Computed values

Formula, Symmetry, Case, Method, Remark, Result, measured
Ge3SeTe2, P3m1, "(11-20) surface, 8.2 Å film", PBEsol, -, surface formation energy 0.34 J/m², -
Hf3NbMn8, P3m1, "Mo substituting for Hf (next to 1 Hf, 12 Mn and 3 Nb), 1 in 9", r²SCAN, doubtful, "near-Fermi-level density of states (DOS, window half-width ≈ 0.4 eV) 0.843 states/eV per atom; near-EF spin polarization 3.25 %; total spin moment ms of the cell 26.28 Bohr magnetons; largest on-site spin moment 3.093 Bohr magnetons", -
MgHg₃Se₂Te₂, #35, "S(Se), 1 in 8", r2SCAN+D3(BJ)+SOC, doubtful: it includes the strain energy of another functional's geometry, substitution energy -0.10 eV, -
Cs2TlMnCl6, -, "(110) film, about 8 Å thick (on the ordered crystal's own axes), with I for the outermost Cl", LDA, -, calculated VBM–CBM gap 0.00 eV, -
Cd₃SeTe₂, #115, "I(Te) (site 2 of 3), 1 in 8", PBEsol, -, substitution energy 0.60 eV, -
Cu₃PS₄ (copper thiophosphate), #31, "I(S) (site 2 of 3), 6.25% I", HSE12, -, calculated maximum gap around the Fermi energy 1.157 eV; calculated HOMO-LUMO energy gap ΔEHL 1.157 eV; total spin moment ms of the cell 1 Bohr magnetons; largest on-site spin moment 0.233 Bohr magnetons, -
Sr₃Cu₂AgZn₃, #190, -, LDA, doubtful: it includes the strain energy of another functional's geometry, ΔEf -0.08 eV atom⁻¹, -
MoCuAl₂, #123, -, PET-OMat-S (machine-learned potential), -, ΔEf -0.23 eV atom⁻¹, -
cubic antiperovskite Ca3GeO, Pm-3m, "Se substituting for O, 1 in 8", PBEsol, -, calculated HOMO-LUMO energy gap ΔEHL 0.000 eV, -
Ra₂YOsO₆, #225, -, r²SCAN, not the ground state, calculated maximum gap around the Fermi energy 0.665 eV; calculated HOMO-LUMO energy gap ΔEHL 0.665 eV, -
Ni₅GaSe₈, #119, "neutral Niᵢ, 28-atom cell, from the pure elements", LDA, doubtful: it includes the strain energy of another functional's geometry, energy of formation 0.21 eV, -
SnGeBi2Se5, Cm, "(010) surface, 8.7 Å film", HSE06, -, surface formation energy 0.20 J/m², -
BaPt₂P, #141, "neutral Pt(P), 32-atom cell, from the pure elements", MACE-MPA-0 (machine-learned potential), -, energy of formation 2.09 eV, -
ZrTeHI, #160, "two-dimensional structure, 1 layer", r2SCAN-L, doubtful, conduction band minimum below the vacuum level 2.75 eV, -
Y₂Ta₂C₃, #12, "(001) slab, 16.3 Å film", OFR2, -, calculated VBM–CBM gap 0.00 eV, -
RuCo₂Ni₂RhAl₆, #25, -, r²SCAN, -, Hill-averaged Poisson ratio 0.253; longitudinal acoustic velocity (polycrystalline average) 7.053 km/s; vt (polycrystal) 4.056 km/s; Debye temperature from elastic constants 582.6 K, -
ScZrGa₄, #44, "Ta(Sc), 12.5% Ta", N12, -, "near-Fermi-level density of states (DOS, window half-width ≈ 0.4 eV) 0.387 states/eV per atom", -
K₆O₂Se, #162, "(11-20) slab, 6.9 Å film", HISS+SOC, -, calculated VBM–CBM gap 2.14 eV, -
Cu2In, Cmcm, "(001) surface, 8.5 Å film", r2SCAN+D4, -, surface formation energy 1.22 J/m², -
IrRhCoAl₃, #99, -, PBEsol+DMFT, -, maximum long-time d-shell magnetic moment in the paramagnetic phase 0.257 Bohr magnetons; maximum instantaneous local moment of a d shell 1.351 Bohr magnetons; quasiparticle mass enhancement 1.398, -
Zr2TaGe2, P4/mbm, "(100) surface, 3.5 Å film", PBEsol, -, work function φ 4.00 eV, -
CuZnAs, #164, "(0001) slab, 7.2 Å film", WC, -, work function φ 5.11 eV, -
Cu₂SnGeO₆, #25, -, rev-vdW-DF2, -, ΔEf -1.19 eV atom⁻¹, -
SrCaSn₂O₆, #31, "Sb(Ca), 1 in 4", MS1, doubtful: it includes the strain energy of another functional's geometry, substitution energy 6.29 eV, -
corundum-type titanium sesquioxide, -, -, MS1, -, ΔEf -3.03 eV atom⁻¹, "formation enthalpy = -1520.9 kJ/mol, or -3.1526 eV/atom (β, 298 K)"
Li5Sc3, Cmmm, -, HSE06, -, bulk modulus B0 29 GPa, -
Rb₂CuAgHfTe₄, #21, -, PBEsol, -, bulk modulus B0 23 GPa, -
ScIn3GaN5, Imm2, -, MACE-MPA-0 (machine-learned potential), -, average volume per atom 14.9 Å³/atom, -
K₂NaTa₃O₉, #164, "Nb(Ta) (site 1 of 2), 1 in 6", HSE06, "doubtful: the cells may differ in a second way, such as a distortion that only some of them made, so their differences needn't come from the stated change", calculated maximum gap around the Fermi energy 3.601 eV; calculated HOMO-LUMO energy gap ΔEHL 3.601 eV, -
CaInN, #129, -, AM05, -, "near-Fermi-level density of states (DOS, window half-width ≈ 0.4 eV) 0.112 states/eV per atom", -
V₅Cu, #10, -, HSE06, -, calculated VBM–CBM gap 0.00 eV, -
BaPdS₂, #63, "(110) slab, 17.0 Å film", LDA, doubtful: it includes the strain energy of another functional's geometry, surface formation energy 0.45 J/m², -